We ran DFT-PBEsol on ordered Mg₀.₂₅Cd₀.₇₅Te₀.₅S₀.₂₅Se₀.₂₅ in Pm (remark: doubtful) and found that its low-frequency dielectric constant is 10.